DFT results

## amorphous InGaZnO4 (a-InGaZnO4), O atom (bonded to 2 In and 2 Zn; 3.70 Å from the defect) at interstitial H (charge +1; as a hydroxyl; nearest metals Ga at 2.3 Å, In at 2.6 Å, Ga at 2.6 Å, Zn at 2.7 Å and Ga at 2.9 Å)
HSE06 on r2SCAN geometries results
remark: such values missed their lab check; a learned potential made the glass
C_Q(¹⁷O): -3.38 MHz